Simulation summary

Q: What does r²SCAN give for ScCu3Si2 (Immm)?
A: The bare plasma frequency ωpl is 3.55 eV, the root-mean-square Fermi velocity is 4.96 ×10⁵ m/s, the product of electrical resistivity ρ and carrier mean free path λ is 21.1 ×10⁻¹⁶ Ω m², the lowest free-carrier plasma energy is 2.71 eV, the largest intraband plasma frequency is 4.56 eV and the ρλ product along the best axis is 13.3 ×10⁻¹⁶ Ω m².

Task: estimate the r²SCAN result for DyVB4 (Pbam).
Answer: 11 component of the elastic stiffness tensor in Voigt notation 509 GPa, 12 component of the elastic stiffness tensor in Voigt notation 73.4 GPa, 13 component of the elastic stiffness tensor in Voigt notation 104 GPa, 22 component of the elastic stiffness tensor in Voigt notation 510 GPa, 23 component of the elastic stiffness tensor in Voigt notation 113 GPa and 33 component of the elastic stiffness tensor in Voigt notation 371 GPa

Task: estimate the r²SCAN result for AuTiS2 (P63/mmc).
Answer: abs(CQ) for S 9.94 MHz and max. NQR freq. (S) 4.97 MHz

Q: What does r²SCAN give for RhPtZnGa (Pmmm)?
A: The per-atom electron population of the occupied Ga(4s) states is 1.2, the barycentre of the filled part of the Ga 4s band referenced to the Fermi energy is -7.82 eV, the per-atom electron population of the occupied Ga(4p) states is 2.3 and the barycentre of the filled part of the Ga 4p band referenced to the Fermi energy is -4.72 eV.